Simulation summary

Formula	Space group	System	Theory	Remark	Electron effective mass [mₑ]
CdZn3SeTe3	Amm2	-	r²SCAN	-	0.12
tetragonal GaAl$_{2}$N$_{3}$ (gallium aluminum nitride)	I$\bar{4}$m2	-1% equibiaxial strain in (001)	LDA	-	0.38
trigonal Ga$_{2}$AlPSb$_{2}$	P3m1	-	SCAN	-	0.12
rhombohedral Pb$_{2}$Cd$_{2}$S$_{3}$Te	R3m	-	vdW-DF3-opt2	-	0.68
monoclinic Cu$_{2}$In$_{2}$STe$_{3}$	C2	-	MS1	doubtful: the gap is so narrow that the bands may be inverted	0.04
Ag2Hg2P2Se7S	P1	-	rMS-RPBEl	-	0.19
monoclinic BiGaO$_{3}$ (bismuth gallium oxide)	Cm	-	PBEsol	-	0.37
orthorhombic Li$_{2}$TiSe$_{3}$ (lithium titanium selenide)	Imm2	-	optB88-vdW	doubtful	1.83
trigonal Li$_{2}$Nb$_{2}$Se$_{3}$Te	P3m1	-	PBEsol	-	0.49
orthorhombic Li$_{2}$AgAuSnS$_{4}$	I222	-	r²SCAN	-	0.28
ScIn2AlN4	C2/m	-	PBEsol	-	0.19
trigonal KSnAs (potassium tin arsenide)	P3m1	-	r²SCAN	-	0.11
InWN3	P21/m	-	MS0	-	0.88
orthorhombic LaAl$_{2}$GaN$_{4}$ (lanthanum aluminum gallium nitride)	Pmm2	-	r²SCAN	-	0.43
rhombohedral CsMgZnBO$_{3}$Br$_{2}$	R3	-	r²SCAN	-	0.45
Li2CaSiS4	I-42m	-	TASK	-	0.50
tetragonal In$_{5}$NP$_{4}$	I$\bar{4}$	-	MGGAC	-	0.09
CaLaAsSe	R3m	-	r²SCAN	-	0.36
monoclinic Rb$_{4}$AuICl$_{2}$	P2/m	-	r²SCAN	doubtful	0.73
trigonal InGeTe$_{3}$	P$\bar{3}$1m	-	HSE06+D3(BJ)	-	0.31
tetragonal AgInSiTe$_{4}$	I$\bar{4}$	-	PBEsol	doubtful	0.11
SrZnAl2O5	C2	-	PBEsol	-	0.36
monoclinic K$_{2}$NaN$_{9}$ (potassium sodium nitride)	C2/m	-	r²SCAN	-	1.13
rhombohedral Cs$_{2}$K$_{2}$ZnBiP	R3m	-	r²SCAN	-	0.26
Al6As5Sb	P-4m2	-	HSE06	doubtful	0.29
tetragonal CsGaTe$_{2}$ (cesium gallium telluride)	P4$_{2}$/m	-	PBEsol	-	0.59
monoclinic CsBe$_{2}$Cl$_{5}$ (cesium beryllium chloride)	C2	-	LDA+SOC	-	0.42
Zn3Cd3SeTe5	P3m1	-	LDA	doubtful: the gap is so narrow that the bands may be inverted	0.07
Sr2SiN2F2	P-3m1	-	PBEsol	-	0.54
tetragonal MgLaNS	P4/mmm	-	PBEsol	doubtful: the gap is so narrow that the bands may be inverted	0.27
tetragonal CuHg$_{2}$BS$_{4}$	I$\bar{4}$	-	LDA	-	0.08
tetragonal Sr$_{2}$F$_{2}$ClBr	P4mm	-	AM05	-	0.43